DFT results

Formula, Space group, Method, Remark, Result
KInSn, F-43m, PBEsol, -, Hill-averaged shear modulus G_H 14.68 GPa; VRH-averaged elastic modulus E 37.04 GPa; elastic stiffness coefficient c11 52.63 GPa; elastic stiffness coefficient c12 12.56 GPa; elastic stiffness coefficient c44 11.90 GPa; Poisson's ratio from the Hill-averaged bulk and shear moduli 0.262
FeCoPtNi, Pmmm, EAM (force field), -, Hill-averaged shear modulus G_H 51.73 GPa; VRH-averaged elastic modulus E 142.0 GPa
TiBiAl2O6, R3, PET-OMat-S (machine-learned potential), -, Hill-averaged shear modulus G_H 79.27 GPa; VRH-averaged elastic modulus E 204.4 GPa; elastic stiffness coefficient c11 315.3 GPa; elastic stiffness coefficient c12 144.8 GPa; elastic stiffness coefficient c13 81.20 GPa; elastic stiffness coefficient c33 242.3 GPa
fluorite-type BaCl2, -, r2SCAN, -, Hill-averaged shear modulus G_H 12.69 GPa; VRH-averaged elastic modulus E 33.71 GPa; elastic stiffness coefficient c11 55.68 GPa; elastic stiffness coefficient c12 21.27 GPa; elastic stiffness coefficient c44 10.33 GPa
Pb3ZrTi2O9, Pmm2, MACE-MPA-0 (machine-learned potential), doubtful: it relaxed to a cell whose proportions differ from the given one's by over 8%, Hill-averaged shear modulus G_H 32.69 GPa; VRH-averaged elastic modulus E 84.33 GPa
ordered GeS0.5Se0.5, R-3m, optB88-vdW, -, Hill-averaged shear modulus G_H 44.05 GPa; VRH-averaged elastic modulus E 105.7 GPa; elastic stiffness coefficient c11 113.8 GPa; elastic stiffness coefficient c12 25.01 GPa; elastic stiffness coefficient c13 37.57 GPa
GaInPSb, Pmm2, MACE-MPA-0 (machine-learned potential), -, "Hill-averaged shear modulus G_H 23.79 GPa; VRH-averaged elastic modulus E 62.05 GPa; Poisson's ratio from the Hill-averaged bulk and shear moduli 0.304; empirical-model Hv 3.593 GPa; speed of sound (longitudinal, polycrystalline) 4.111 km s⁻¹; transverse acoustic velocity v_T in polycrystalline form 2.181 km s⁻¹"
InGaAl2O6, Cm, MACE-MPA-0 (machine-learned potential), -, "Hill-averaged shear modulus G_H 69.61 GPa; VRH-averaged elastic modulus E 181.2 GPa; Poisson's ratio from the Hill-averaged bulk and shear moduli 0.301; speed of sound (longitudinal, polycrystalline) 7.053 km s⁻¹; transverse acoustic velocity v_T in polycrystalline form 3.760 km s⁻¹; θ_D from the mean sound velocity 557.6 K"
Fe2CoMn, R3m, PET-OMat-S (machine-learned potential), -, Hill-averaged shear modulus G_H 109.5 GPa; VRH-averaged elastic modulus E 252.6 GPa; elastic stiffness coefficient c11 311.5 GPa; elastic stiffness coefficient c12 40.86 GPa; elastic stiffness coefficient c13 -1.83 GPa; elastic stiffness coefficient c33 399.2 GPa
NaBSe2, Amm2, PBE, -, "Hill-averaged shear modulus G_H 7.97 GPa; VRH-averaged elastic modulus E 21.28 GPa; largest normal-mode wavenumber at the simulation cell's Brillouin-zone center 829.9 1/cm; Poisson's ratio from the Hill-averaged bulk and shear moduli 0.335; speed of sound (longitudinal, polycrystalline) 3.238 km s⁻¹; transverse acoustic velocity v_T in polycrystalline form 1.614 km s⁻¹"
HgZnSeTe, R3m, MACE-MPA-0 (machine-learned potential), -, Hill-averaged shear modulus G_H 15.51 GPa; VRH-averaged elastic modulus E 41.29 GPa; elastic stiffness coefficient c11 63.58 GPa; elastic stiffness coefficient c12 29.87 GPa; elastic stiffness coefficient c13 25.30 GPa; elastic stiffness coefficient c33 79.76 GPa
Co4HfZrSi4, C2/m, PET-OMat-S (machine-learned potential), -, Hill-averaged shear modulus G_H 99.03 GPa; VRH-averaged elastic modulus E 251.0 GPa